Compound	Space group	Theory	High-frequency dielectric constant ε_∞ (r2SCAN)
Ca2HfTiO6	P21/m	r²SCAN	4.79
AgCu2PS4	Pmn21	r²SCAN	7.81
MgC2	P42/mnm	r²SCAN	3.91
Be2Sn3Se3S3Cl4	P2/m	r²SCAN	4.25
Hg9Zn11Se16S4	I-4	r²SCAN	8.21
Ba7SrPb6Ti2O24	R32	r²SCAN	5.81
Ca2BN2H	Pnma	r²SCAN	3.90
LaBe3H9	C2221	r²SCAN	3.51
Ru4GeSi3	R3	r²SCAN	35.93
K16Cd8Te15	P1	r²SCAN	4.73
InBF4	Pnma	r²SCAN	2.57
Hg3Te2Br2	I213	r²SCAN	6.80
RbNbSe2	P63/mmc	r²SCAN	11.17
KNaF2	P63/mmc	r²SCAN	1.93
Ba2PdO3	Immm	r²SCAN	5.38
ZnRh2O4	Fd-3m	r²SCAN	7.17